gas-phase dissociative ionization e⁻ + SiBr(NMe2)3 → Si(NMe2)3⁺ + Br + 2 e⁻
functional: r2SCAN-D4//ωB97X-D3(BJ)
remark: not checked against measurements
thermochemical reaction threshold ΔE(0 K): 9.27 eV

e + GaCl2(NH3) → NH3 + GaCl2+ + 2e (dissociative ionization, gas phase)
functional: CCSD(T)//ωB97X-D3(BJ)
remark: not checked against measurements
thermochemical reaction threshold ΔE(0 K): 9.06 eV

gas-phase CO⁺ formation via e⁻ + SnH2(CO) → SnH2 + CO⁺ + 2e⁻
functional: r2SCAN-D4//ωB97X-D3(BJ)
remark: not checked against measurements
thermochemical reaction threshold ΔE(0 K): 14.45 eV

the gas-phase dissociative ionization e⁻ + ZrCl4(OH2) → ZrCl3(OH2)⁺ + Cl + 2 e⁻
functional: B2GP-PLYP-D3(BJ)//ωB97X-D3(BJ)
remark: not checked against measurements
thermochemical reaction threshold ΔE(0 K): 11.16 eV

the gas-phase dissociative electron attachment e⁻ + TaCl3(NEtMe) → TaCl2(NEtMe) + Cl⁻
functional: B2GP-PLYP-D3(BJ)//ωB97X-D3(BJ)
remark: not checked against measurements; a ground state's spin is unsure
thermochemical reaction threshold ΔE(0 K): 1.20 eV

gas-phase dissociative electron attachment e⁻ + MoCl(NMe2) → MoCl⁻ + NMe2
functional: ωB97M-V//ωB97X-D3(BJ)
remark: not checked against measurements; a ground state's spin is unsure
thermochemical reaction threshold ΔE(0 K): 1.80 eV

electron-attachment-induced OH loss from gas-phase WO2(OH) giving WO2⁻
functional: ωB97M-V//ωB97X-D3(BJ)
remark: not checked against measurements
thermochemical reaction threshold ΔE(0 K): 3.14 eV

gas-phase dissociative ionization e⁻ + GeCl2(NEtMe) → GeCl2 + NEtMe⁺ (rearranged) + 2 e⁻
functional: ωB97M-V//ωB97X-D3(BJ)
remark: not checked against measurements
thermochemical reaction threshold ΔE(0 K): 6.32 eV

the gas-phase dissociative electron attachment e⁻ + SnClBr2 → SnClBr⁻ + Br
functional: PBE0-D3(BJ)//ωB97X-D3(BJ)
remark: not checked against measurements
thermochemical reaction threshold ΔE(0 K): -0.18 eV

dissociative attachment of a free electron to PH2 (gas phase, products PH⁻ and H)
functional: PBE0-D3(BJ)//ωB97X-D3(BJ)
remark: not checked against measurements
thermochemical reaction threshold ΔE(0 K): 2.24 eV

gas-phase dissociative electron attachment e⁻ + Ru(Me-amd)2(CO) → Ru(Me-amd)(CO)⁻ + Me-amd, Me-amd: N,N'-dimethylacetamidinato
functional: r2SCAN-D4//ωB97X-D3(BJ)
remark: not checked against measurements
thermochemical reaction threshold ΔE(0 K): 2.44 eV

e + PtCl2(CO) → CO + PtCl2+ + 2e (dissociative ionization, gas phase)
functional: B2GP-PLYP-D3(BJ)//ωB97X-D3(BJ)
remark: not checked against measurements
thermochemical reaction threshold ΔE(0 K): 12.23 eV

the gas-phase dissociative electron attachment e⁻ + TiMeF3 → TiF3 + CH3⁻
functional: CCSD(T)//ωB97X-D3(BJ)
remark: not checked against measurements
thermochemical reaction threshold ΔE(0 K): 2.46 eV

gas-phase dissociative ionization e⁻ + MoO(OMe) → MoO⁺ + OCH3 + 2 e⁻
functional: r2SCAN-D4//ωB97X-D3(BJ)
remark: not checked against measurements; a ground state's spin is unsure
thermochemical reaction threshold ΔE(0 K): 12.03 eV

gas-phase ion-pair formation e⁻ + W(OMe)2 → W(OMe)⁺ + OCH3⁻ + e⁻
functional: CCSD(T)//ωB97X-D3(BJ)
remark: not checked against measurements; a ground state's spin is unsure
thermochemical reaction threshold ΔE(0 K): 10.76 eV

the gas-phase dissociative electron attachment e⁻ + SiCl3(OAc) → SiCl2(OAc) + Cl⁻
functional: ωB97M-V//ωB97X-D3(BJ)
remark: not checked against measurements
thermochemical reaction threshold ΔE(0 K): 1.25 eV